First-principles data

formula	symmetry	system	method	remark	theoretical energy band gap [eV]
Sc₃RuPt₂ intermetallic	P4/mmm, no. 123	(110) surface plane, 4.6 Å thick	r²SCAN	-	0.00
Zr₂TiAl intermetallic	Fm3̄m, no. 225	(110) surface plane, 4.8 Å thick	HSE	-	0.00
Pd₂AuSn₄ intermetallic	R3̄m, no. 166	(101̄1) surface plane, 7.5 Å thick	GGA-PBEsol	-	0.00
InNbO4	P2/c	(010) surface, 5.8 Å film	HSE	-	4.70
Hf6GaSb2	P-62m	-	r2SCAN+D3(BJ)-ATM	-	0.00
indium telluride (In₃Te)	P4/mmm, no. 123	(110) surface plane, 13.9 Å thick	HSE	-	0.00
AgCuGeSe₃ (010) surface	Cc, no. 9	18.1 Å thick	r²SCAN	-	0.28
lanthanum iron aluminum oxide (La₂FeAlO₆)	I4/m, no. 87	(100) surface plane, 10.8 Å thick	PBEsol+DMFT	not the ground state	3.14
Nb2Fe	I4/mmm	-	r2SCAN+rVV10	-	0.00
titanium tantalum oxide (TiTaO₄)	P2/c, no. 13	(010) surface plane, 5.6 Å thick	PBEsol+DMFT	-	0.90
Ga3BN3P	P3m1	(11-20) surface, 6.4 Å film	HISS	-	2.62
Pd2PtAl	P4/mmm	-	HSE	-	0.00
erbium cobalt silicide (ErCoSi₂)	Cmcm, no. 63	-	HISS	-	0.00
YCu₄AlGa intermetallic	I4̄m2, no. 119	-	MS2	-	0.00
ordered NbW₀.₅Mo₀.₅	P4/mmm, no. 123	-	r2SCAN+rVV10	-	0.00
Ni3AuBi8	R-3	(0001) surface, 7.5 Å film	WC	-	0.00
SSe₂Zn₃	I4̄m2, no. 119	-	DD-r2SCANH	-	3.01
calcium cobalt arsenide (CaCo₂As₂)	P4/nmm, no. 129	-	GGA-PBEsol	-	0.00
Hf5Se6Te4	Cm	-	rVV10	-	0.00
magnesium copper arsenide (MgCuAs)	P3m1, no. 156	(112̄0) surface plane, 8.2 Å thick	DFT-LDA	-	0.22
RbAu2PSe4	I222	(001) surface, 13.1 Å film	GGA-PBEsol	-	1.19
BaGe₃Se₄	Pm, no. 6	-	GGA-PBEsol	-	0.56
SrCu	R-3m	(11-20) surface, 4.3 Å film	BEEF-vdW	-	0.00
BeSnSb2	-	(110) film, about 11 Å thick (on the ordered crystal's own axes)	HISS	-	0.40
VMo4Si3	-	(101) film, about 11 Å thick (on the ordered crystal's own axes)	HSE	-	0.00
SrRh₂Zn intermetallic	-	film, in (112̄0) orientation,, thickness t ≈ 11 Å (ordered-cell indices), Ir substitution at the outermost Rh sites	HISS	-	0.00
barium lanthanum silver sulfide (BaLaAgS₃)	P2₁/m, no. 11	(010) surface plane, 8.5 Å thick	r²SCAN	-	2.28
magnesium zinc sulfide (MgZn₂S₃)	Cmc2₁, no. 36	(100) surface plane, 11.6 Å thick	HISS	-	4.55
BaB6	Pm-3m	(311) surface, 3.8 Å film	GGA-PBEsol	-	0.00
Li3BrI2	Imm2	-	GGA-PBEsol	-	4.15
Pb₄Se₂SnTe₃	C2/m, no. 12	-	HISS	-	0.83
tantalum niobium phosphide (Ta₂NbP₃)	-	film, in (101̄0) orientation,, ~10 Å slab cut parallel to {11-20} of the hexagonal parent structure, with Mo occupying the outermost Ta sites	HISS+SOC	-	0.00